Q: What does ωB97X-D3(BJ) give for the Nb(CH₃)F₄···Ga(CH₃)₂F product complex formed by gas-phase ligand exchange between NbF₅ and Ga(CH₃)₃ (spin-zero state)?
A: The Nb-F distance (bond that the reaction breaks) is 2.10 Å, the Nb-F Mayer bond order (bond that the reaction breaks) is 0.44, the Ga-C distance (bond that the reaction breaks) is 4.52 Å, the Ga-C Mayer bond order (bond that the reaction breaks) is 0.00, the Nb-C distance (bond that the reaction forms) is 2.12 Å and the Nb-C Mayer bond order (bond that the reaction forms) is 1.14.